formula; space group; system; theory; remark; total net spin on beryllium atoms [electrons]; total net spin on carbon atoms [electrons]; total net spin on magnesium atoms [electrons]; total net spin on silicon atoms [electrons]
4H-SiC; P63mc; Be on Si's site next to Mg on Si's site, 4H polytype, charge -1, spin 1/2, on the hexagonal site of Si and the hexagonal site of Si, about C1 symmetry; r²SCAN on HSE06 geometries; may be spin-contaminated; -0.02; 0.93; 0.07; 0.01